First-principles data

rev-vdW-DF2 run on atomic C on the mixed N/Ti-terminated TiN(100) surface finished: smallest bond length between C of the adsorbate and N of the surface = 1.31 Å, smallest bond length between C of the adsorbate and Ti of the surface = 2.49 Å